First-principles data

ZnInGaO4 (R3m), interstitial Pt, with the pure elements as reservoirs
functional: HSE06
remark: a lower state may be missing; a hybrid suits this metal reservoir poorly; not checked against measurements
defect formation energy E^f for a mid-gap Fermi level: 2.73 eV
favored charge state for the Fermi level at the gap center: 2 e
formation energy in the +4 charge state with the Fermi level at the valence band maximum: -2.11 eV
formation energy in the +2 charge state with the Fermi level at the valence band maximum: -0.31 eV

hexagonal La2O3 (P-3m1), boron interstitial defect, atoms exchanged with reservoirs of the pure elements
functional: HSE06
remark: a lower state may be missing; not checked against measurements
defect formation energy E^f for a mid-gap Fermi level: -0.81 eV
favored charge state for the Fermi level at the gap center: 3 e
formation energy in the +3 charge state with the Fermi level at the valence band maximum: -8.72 eV
formation energy in the -1 charge state with the Fermi level at the valence band maximum: 7.60 eV
formation energy in the -3 charge state with the Fermi level at the valence band maximum: 16.25 eV

B-Ta2O5, lanthanum-for-tantalum substitution, atoms exchanged with reservoirs of the pure elements
functional: rev-vdW-DF2 with HSE06 band edges
remark: not converged with the cell's size; not checked against measurements
defect formation energy E^f for a mid-gap Fermi level: 2.15 eV
favored charge state for the Fermi level at the gap center: -2 e

GeSi3 (P-4m2), Bi on Si's site, an ordered alloy, on the 2g site with 2 Si + 2 Ge neighbours at a mean 2.38 Å, with the pure elements as reservoirs
functional: rev-vdW-DF2 with HSE06 band edges
remark: not checked against measurements
defect formation energy E^f for a mid-gap Fermi level: 1.38 eV
favored charge state for the Fermi level at the gap center: 1 e

alpha-Si3N4, argon interstitial defect, atoms exchanged with reservoirs of the pure elements
functional: rev-vdW-DF2 with HSE06 band edges
remark: a lower state may be missing; not checked against measurements
defect formation energy E^f for a mid-gap Fermi level: 2.63 eV
favored charge state for the Fermi level at the gap center: 0.00 e

Ge4Se3S (P-1), B on S's site, an ordered alloy, with the pure elements as reservoirs
functional: rev-vdW-DF2 with HSE06 band edges
remark: not checked against measurements
defect formation energy E^f for a mid-gap Fermi level: 3.36 eV
favored charge state for the Fermi level at the gap center: -1 e

Si2ON2 (Cmc21), Cl on O's site, with the pure elements as reservoirs
functional: rev-vdW-DF2 with HSE06 band edges
remark: not converged with the cell's size; not checked against measurements
defect formation energy E^f for a mid-gap Fermi level: 4.71 eV
favored charge state for the Fermi level at the gap center: 1 e

wurtzite AlN, selenium-for-nitrogen substitution, atoms exchanged with reservoirs of the pure elements
functional: HSE06
remark: not checked against measurements
defect formation energy E^f for a mid-gap Fermi level: 3.67 eV
favored charge state for the Fermi level at the gap center: 1 e
formation energy in the +1 charge state with the Fermi level at the valence band maximum: 0.87 eV
formation energy in the 0 charge state with the Fermi level at the valence band maximum: 6.10 eV

2H-WSe2, aluminum-for-tungsten substitution, atoms exchanged with reservoirs of the pure elements
functional: HSE06
remark: a hybrid suits this metal reservoir poorly; not checked against measurements
defect formation energy E^f for a mid-gap Fermi level: 2.32 eV
favored charge state for the Fermi level at the gap center: -1 e
formation energy in the 0 charge state with the Fermi level at the valence band maximum: 2.54 eV
formation energy in the -1 charge state with the Fermi level at the valence band maximum: 3.08 eV
formation energy in the -2 charge state with the Fermi level at the valence band maximum: 4.13 eV

diamond cubic Si (Fd-3m), interstitial Ag, with the pure elements as reservoirs
functional: HSE06
remark: a lower state may be missing; not checked against measurements
defect formation energy E^f for a mid-gap Fermi level: 2.40 eV
favored charge state for the Fermi level at the gap center: 1 e
formation energy in the +1 charge state with the Fermi level at the valence band maximum: 1.83 eV

tungstenite (WS2) (P6_3/mmc), boron-for-sulfur substitution, atoms exchanged with reservoirs of the pure elements
functional: rev-vdW-DF2 with HSE06 band edges
remark: not checked against measurements
defect formation energy E^f for a mid-gap Fermi level: 3.64 eV
favored charge state for the Fermi level at the gap center: -1 e

zinc-blende GaSb, tin-for-gallium substitution, atoms exchanged with reservoirs of the pure elements
functional: rev-vdW-DF2 with HSE06 band edges
remark: an unsure finite-size correction; not checked against measurements
defect formation energy E^f for a mid-gap Fermi level: 0.80 eV
favored charge state for the Fermi level at the gap center: 1 e

2H-MoTe2 (P6_3/mmc), boron-for-tellurium substitution, atoms exchanged with reservoirs of the pure elements
functional: r2SCAN+rVV10 with HSE06 band edges
remark: not checked against measurements
defect formation energy E^f for a mid-gap Fermi level: 2.48 eV
favored charge state for the Fermi level at the gap center: -1 e

rhombohedral GeTe, bismuth-for-germanium substitution, atoms exchanged with reservoirs of the pure elements
functional: rev-vdW-DF2 with HSE06 band edges
remark: not checked against measurements
defect formation energy E^f for a mid-gap Fermi level: 0.43 eV
favored charge state for the Fermi level at the gap center: 1 e

rutile TiO2 (P42/mnm), Sc on Ti's site, with the pure elements as reservoirs
functional: rev-vdW-DF2 with HSE06 band edges
remark: not checked against measurements
defect formation energy E^f for a mid-gap Fermi level: -0.01 eV
favored charge state for the Fermi level at the gap center: -1 e

orthorhombic GeSe, yttrium-for-germanium substitution, atoms exchanged with reservoirs of the pure elements
functional: r2SCAN+rVV10 with HSE06 band edges
remark: not converged with the cell's size; not checked against measurements
defect formation energy E^f for a mid-gap Fermi level: -3.74 eV
favored charge state for the Fermi level at the gap center: 1 e

rutile SnO2 (P42/mnm), Cl on O's site, with the pure elements as reservoirs
functional: r2SCAN with HSE06 band edges
remark: not converged with the cell's size; not checked against measurements
defect formation energy E^f for a mid-gap Fermi level: 2.35 eV
favored charge state for the Fermi level at the gap center: 1 e

rutile GeO2 (P4_2/mnm), arsenic-for-oxygen substitution, atoms exchanged with reservoirs of the pure elements
functional: r2SCAN with HSE06 band edges
remark: an unsure finite-size correction; not checked against measurements
defect formation energy E^f for a mid-gap Fermi level: 7.03 eV
favored charge state for the Fermi level at the gap center: 3 e

h-BN (P63/mmc), interstitial Cr, with the pure elements as reservoirs
functional: HSE06
remark: a lower state may be missing; a hybrid suits this metal reservoir poorly; not checked against measurements
defect formation energy E^f for a mid-gap Fermi level: 3.31 eV
favored charge state for the Fermi level at the gap center: 1 e
formation energy in the +2 charge state with the Fermi level at the valence band maximum: -0.94 eV
formation energy in the +1 charge state with the Fermi level at the valence band maximum: 0.55 eV
formation energy in the 0 charge state with the Fermi level at the valence band maximum: 4.42 eV
formation energy in the -1 charge state with the Fermi level at the valence band maximum: 9.82 eV

2H-MoS2, phosphorus-for-molybdenum substitution, atoms exchanged with reservoirs of the pure elements
functional: r2SCAN+rVV10 with HSE06 band edges
remark: not checked against measurements
defect formation energy E^f for a mid-gap Fermi level: 5.04 eV
favored charge state for the Fermi level at the gap center: -1 e

hafnon (HfSiO4), aluminum-for-silicon substitution, atoms exchanged with reservoirs of the pure elements
functional: HSE06
remark: not checked against measurements
defect formation energy E^f for a mid-gap Fermi level: 0.45 eV
favored charge state for the Fermi level at the gap center: -1 e
formation energy in the 0 charge state with the Fermi level at the valence band maximum: 3.36 eV
formation energy in the -1 charge state with the Fermi level at the valence band maximum: 4.06 eV

zinc-blende ZnTe, oxygen interstitial defect, atoms exchanged with reservoirs of the pure elements
functional: r2SCAN+rVV10 with HSE06 band edges
remark: a lower state may be missing; not checked against measurements
defect formation energy E^f for a mid-gap Fermi level: -0.39 eV
favored charge state for the Fermi level at the gap center: 0.00 e

alpha-quartz SiO2, palladium-for-silicon substitution, atoms exchanged with reservoirs of the pure elements
functional: HSE06
remark: a hybrid suits this metal reservoir poorly; not checked against measurements
defect formation energy E^f for a mid-gap Fermi level: 10.76 eV
favored charge state for the Fermi level at the gap center: -1 e
formation energy in the +1 charge state with the Fermi level at the valence band maximum: 11.09 eV
formation energy in the 0 charge state with the Fermi level at the valence band maximum: 11.96 eV
formation energy in the -1 charge state with the Fermi level at the valence band maximum: 14.67 eV
formation energy in the -2 charge state with the Fermi level at the valence band maximum: 19.92 eV

ScAl7N8 (Cm), barium-for-scandium substitution, ordered alloy, elemental reference states for all atomic chemical potentials
functional: rev-vdW-DF2 with HSE06 band edges
remark: not converged with the cell's size; not checked against measurements
defect formation energy E^f for a mid-gap Fermi level: 6.75 eV
favored charge state for the Fermi level at the gap center: -1 e